According to DFT (r2SCAN), Ir$_{2}$RhV (space group Ama2, #40) has an absorption cross section per particle volume (C$_{abs}$/V) for a small sphere immersed in water, 400 to 700 nm of 5.3 μm²/μm³ and an absorption cross section per particle volume (C$_{abs}$/V) for a small sphere immersed in water, 700 to 1350 nm of 2.2 μm²/μm³.

At the DFT (r2SCAN) level, Pd2In2Bi (space group P4/mbm) shows an absorption cross section per particle volume (C$_{abs}$/V) for a small sphere immersed in water, 400 to 700 nm of 15 μm²/μm³ and an absorption cross section per particle volume (C$_{abs}$/V) for a small sphere immersed in water, 700 to 1350 nm of 2.9 μm²/μm³.

According to r2SCAN+rVV10, La$_{2}$Ge$_{2}$Te (space group R-3m, #166) has an absorption cross section per particle volume (C$_{abs}$/V) for a small sphere immersed in water, 400 to 700 nm of 20 μm²/μm³ and an absorption cross section per particle volume (C$_{abs}$/V) for a small sphere immersed in water, 700 to 1350 nm of 5.6 μm²/μm³.

According to DFT (r2SCAN), ZnAuAg$_{2}$Ba (space group Imm2, #44) has an absorption cross section per particle volume (C$_{abs}$/V) for a small sphere immersed in water, 400 to 700 nm of 27 μm²/μm³ and an absorption cross section per particle volume (C$_{abs}$/V) for a small sphere immersed in water, 700 to 1350 nm of 5.2 μm²/μm³.

According to DFT (r2SCAN), Pd$_{5}$GeSi (space group P4/mmm, #123) has an absorption cross section per particle volume (C$_{abs}$/V) for a small sphere immersed in water, 400 to 700 nm of 15 μm²/μm³ and an absorption cross section per particle volume (C$_{abs}$/V) for a small sphere immersed in water, 700 to 1350 nm of 2.9 μm²/μm³.

According to DFT (r2SCAN), AgPt$_{3}$B (space group R-3m, #166) has an absorption cross section per particle volume (C$_{abs}$/V) for a small sphere immersed in water, 400 to 700 nm of 20 μm²/μm³ and an absorption cross section per particle volume (C$_{abs}$/V) for a small sphere immersed in water, 700 to 1350 nm of 4.4 μm²/μm³.

According to DFT (r2SCAN), Ta3Mo2Fe (space group P4/mmm) has an absorption cross section per particle volume (C$_{abs}$/V) for a small sphere immersed in water, 400 to 700 nm of 12 μm²/μm³ and an absorption cross section per particle volume (C$_{abs}$/V) for a small sphere immersed in water, 700 to 1350 nm of 4.3 μm²/μm³.

According to DFT (r2SCAN), Ti$_{3}$Sc$_{2}$Si$_{4}$ (space group P2$_{1}$/c, #14) has an absorption cross section per particle volume (C$_{abs}$/V) for a small sphere immersed in water, 400 to 700 nm of 15 μm²/μm³ and an absorption cross section per particle volume (C$_{abs}$/V) for a small sphere immersed in water, 700 to 1350 nm of 6.4 μm²/μm³.